Computed values

Crystal, Symmetry, Functional, Remark, Result
Ga₄GeO₈(001)/PbS(100) stack, -, r2SCAN+rVV10 with HSE06 band edges, this method missed its lab check, conduction band offset E_c(Ga₄GeO₈) − E_c(PbS) -0.47 eV
Mn₅Al, "Cmmm, No. 65", r2SCAN + SOC, -, MCA constant 0.047 MJ/m³; E_MCA 0.0052 meV per magnetic atom
KMnGa₂(PO₄)₃·2H₂O, "C2/c, No. 15", r2SCAN + SOC, -, MCA constant 0.0035 MJ/m³; E_MCA 0.0063 meV per magnetic atom
InGaIrO6, P-31c, DFT (r2SCAN), -, electric field gradient V_zz at Ir 4.60 ×10²¹ V/m²; (V_xx − V_yy)/V_zz at the Ir site 0.12; abs(C_Q) for Ir 90.9 MHz; highest Ir NQR frequency 45.5 MHz